DFT results

crystal	space group	system	method	remark	ΔE_sub [eV]
alpha-germanium nitride	-	tantalum-for-germanium substitution (Ta_Ge) (site 2 of 2), 1 in 12	rMS-RPBEl	doubtful: it includes the strain energy of another functional's geometry	0.13
B2V3	P4/mbm, No. 127	gold-for-vanadium substitution (Au_V) (12-fold site), 1 in 18	HSE06	doubtful: it includes the strain energy of another functional's geometry	2.76
HfNiAl	P-62m	Au substituting for Ni (6-fold site), 1 in 9	LAK	doubtful: it includes the strain energy of another functional's geometry	0.79
AgPdSn4	P4/mmm, No. 123	germanium-for-tin substitution (Ge_Sn), 1 in 16	PBEsol	-	0.39
delafossite CuInO2	R-3m	Ga substituting for In, 1 in 7	SevenNet-0 (machine-learned potential)	-	-0.55
Co2Ge2Y	Cmme, No. 67	zinc-for-cobalt substitution (Zn_Co) (5-fold site), 1 in 12	MACE-MPA-0 (machine-learned potential)	-	0.49
Ag4Rb2S3	C2/m, No. 12	selenium-for-sulfur substitution (Se_S) (site 2 of 3), 1 in 12	PBEsol	-	0.04
rock-salt SrO	Fm-3m	Ag substituting for Sr, 1 in 16	PBEsol	-	5.99
AlGaRu4Sc2	P4/mmm, No. 123	tin-for-gallium substitution (Sn_Ga), 1 in 4	PBEsol	-	-0.10
AlGaInSb3	P3m1, No. 156	lead-for-indium substitution (Pb_In) (site 1 of 2), 1 in 6	r2SCAN	doubtful	1.10
Al8Hf3Sc	Cm, No. 8	cadmium-for-aluminum substitution (Cd_Al) (site 2 of 4), 1 in 24	r2SCAN	-	0.90
In2GaAs3	Pm	Sn substituting for As (site 3 of 6), 1 in 12	r2SCAN+SOC	doubtful: it includes the strain energy of another functional's geometry	1.66
InGaN2	R3m	Se substituting for N (next to 1 Ga and 3 In), 1 in 14	PBEsol	-	1.88
AuIrTi4	P4/mmm, No. 123	platinum-for-iridium substitution (Pt_Ir), 1 in 4	AM05	doubtful: it includes the strain energy of another functional's geometry	0.12
Al4AuRu3	Pmmm, No. 47	cobalt-for-ruthenium substitution (Co_Ru) (14-fold site), 1 in 12	r2SCAN+rVV10	-	0.92
Au4Ca5In	P4/mmm, No. 123	zinc-for-gold substitution (Zn_Au) (site 2 of 2), 1 in 16	r2SCAN	-	1.18